At the HSE06+D3 level, W₂Mo₂S₂Te₅Se [Cm, no. 8] shows a calculated Eg of 1.34 eV.
At the HSE06 level, neutral V(Cl) in SrClBr [P4/nmm, no. 129] (24 atoms per supercell) shows a calculated largest spacing between adjacent energy levels near the Fermi level of 3.575 eV, a calculated HOMO-LUMO gap of 0.934 eV, a net spin magnetic moment per cell of 1 Bohr magnetons and a largest atomic spin magnetic moment of 0.024 Bohr magnetons.
At the r2SCAN+D3(BJ) level, neutral V(Zn) (site 1 of 2) in Rb₂Zn₃O₄ [C2/c, no. 15] (36 atoms per supercell) shows a net spin magnetic moment per cell of 1.97 Bohr magnetons and a largest atomic spin magnetic moment of 0.209 Bohr magnetons.
According to r2SCAN, neutral Fᵢ in CsZnAs [P6₃/mmc, no. 194] (24 atoms per supercell) has a largest displacement magnitude among host-lattice atoms of 0.241 Å.
According to PBEsol, InSc₂AlO₆ [Cm, no. 8] has an electron effective mass m* of 0.47 m_0.
At the HSE06 level, Cs₂RbCr₃Se₆ [Cm, no. 8] shows a heat of formation of -1.04 eV atom⁻¹.
According to PET-OMat-S (machine-learned potential), TaNb₇N₈ [P-6m2, no. 187] has a bulk elastic modulus of 327 GPa.
At the HSE06 level, Ru₂CoNi [R-3m, no. 166] shows a DOS within ~0.2 eV of EF of 0.522 states/eV per atom, a spin polarisation in the vicinity of the Fermi level of -6.87 % and a largest atomic spin magnetic moment of 2.182 Bohr magnetons.
According to MACE-MPA-0 (machine-learned potential), InAlSe₂(100) surface [I4/mcm, no. 140] (8.1 Å thin film) has an E_surf of 0.07 J/m².
According to TASK, neutral Sᵢ in Hf₂S₃Se [Pm, no. 6] (24 atoms per supercell) has a calculated largest spacing between adjacent energy levels near the Fermi level of 1.577 eV and a calculated HOMO-LUMO gap of 1.577 eV.
According to HISS, Ca₄YIn₅(110) surface [P4/mmm, no. 123] (8.0 Å thin film) has a calculated Eg of 0.00 eV.
According to PET-MAD-S 1.6 (machine-learned potential), Tl2GeF6 [Fm-3m] (remark: without LO-TO splitting) has a highest optical phonon frequency at Γ of 595 1/cm.